Simulation summary

- rock-salt TiC (001) surface, slab thickness = 12.9 Å: MEAM (force field) surface energy per unit area 2.97 J m-2 [experiment: TiC (Fm-3m): mean surface energy = 1.19 J/m² (face)]